crystal  system  method  remark  result
gaseous CH3SO  -  ωB97M-V//ωB97X-D3(BJ)  not checked against measurements  adiabatic ionization energy 8.96 eV
gaseous GaMe2F  name: fluorodimethylgallium  PBE0-D3(BJ)//ωB97X-D3(BJ)  not checked against measurements  adiabatic ionization energy 9.45 eV; adiabatic electron affinity 0.21 eV; anion vertical detachment energy 1.16 eV
gaseous PhCF3  name: trifluoromethylbenzene  r2SCAN-D4//ωB97X-D3(BJ)  -  adiabatic ionization energy 9.43 eV
gaseous CoCl2(PH3)  name: dichloro(phosphine)cobalt  B2GP-PLYP-D3(BJ)//ωB97X-D3(BJ)  not checked against measurements; a ground state's spin is unsure  adiabatic ionization energy 9.20 eV
gaseous SnCl3(thf)  name: trichloro(tetrahydrofuran)tin  ωB97M-V//ωB97X-D3(BJ)  not checked against measurements  adiabatic ionization energy 6.72 eV
gaseous Zn(OSiH3)  name: (siloxo)zinc  PBE0-D3(BJ)//ωB97X-D3(BJ)  not checked against measurements; the ion is at best metastable  adiabatic ionization energy 8.76 eV
gaseous TeS2  name: tellurium disulfide  B2GP-PLYP-D3(BJ)//ωB97X-D3(BJ)  not checked against measurements  adiabatic ionization energy (the cation is rearranged) 8.45 eV; vertical electron affinity 2.37 eV; anion vertical detachment energy 2.87 eV
gaseous CH3CHCHO  -  ωB97M-V//ωB97X-D3(BJ)  not checked against measurements  adiabatic ionization energy 8.68 eV